DFT results

Crystal, System, Method, Remark, Result
"a-HfO2 with each replaced O exchanged for 2 Br, 0.8 per nm², starting from the bare surface", "recoil ejection of Br from the surface, kick along the outward normal to the Br atom, which has 2 Br-Hf bonds to the surface and lies 0.40 Å below the highest atom, 1.19 nm² cell at 0 K", r²SCAN, a learned potential made the glass; on a coarse k-mesh that may miss the band edges, calculated slab band gap before the recoil 4.11 eV
intermediate of the gas-phase ligand exchange Rh(acac)(cod) + AlCl3 → Rh(cod)Cl + Al(acac)Cl2, "singlet, with both the old and the new bonds; acac: acetylacetonate, cod: 1,5-cyclooctadiene", ωB97X-D3(BJ), -, Rh-O bond length (bond that breaks during the reaction) 2.18 Å; Mayer bond order of the Rh–O bond broken in the reaction 0.11; Al-Cl bond length (bond that breaks during the reaction) 2.40 Å; Mayer bond order of the Al–Cl bond broken in the reaction 0.50; d(Rh–Cl) for the bond formed by the reaction 2.36 Å; Rh-Cl Mayer bond order (bond formed by the reaction) 0.64